Calculated properties

Al2Ag2Co(11-20) surface [R3m, No. 160], 5.6 Å thick film | r²SCAN | net moment: 0.33 μB per atom
AlGaIn2P4 [Pm, No. 6], neutral indium vacancy (site 2 of 4), 32-atom supercell | r²SCAN | mean outward shift of the defect site's first shell of neighbours: -0.081 Å | largest shift of a host atom: 0.332 Å